Q: What does LDA give for Na3YO3 (space group Pm-3m, no. 221)?
A: The formation energy is -2.37 eV per atom.

Q: What does PET-OMAD-S (machine-learned potential) give for ZrTe2 (space group C2/m, no. 12)?
A: The bulk modulus is 40 GPa.